Computed values

We ran PET-OMAD-S+D3(BJ) (machine-learned potential) on NaSrAlH6 (F-43m, #216) and found that its volume is 10.3 Å³ per atom.

When Al4TiGeO10 (Amm2, #38) is calculated with GGA-PBEsol, the volume is 10.1 Å³ per atom.

We ran HSE12 on Li4Be4AsP3 (Imm2, #44) and found that its volume is 14.3 Å³ per atom.

We ran GGA-PBEsol on chalcopyrite MgSiN2 (I-42d, #122) (20 GPa) and found that its volume is 9.6 Å³ per atom.

We ran GGA-PBEsol on ScCo2NiC (P4/mmm) and found that its volume is 10.8 Å³ per atom.

When TaPd6Al (P4/mmm, #123) is calculated with GGA-PBEsol, the volume is 14.6 Å³ per atom.

When Ti3Co2Cu3 (P-62m, #189) is calculated with HSE06 hybrid DFT, the volume is 13.3 Å³ per atom.

When Ta3Mo5 (C2) is calculated with HSE06 hybrid DFT, the volume is 16.2 Å³ per atom.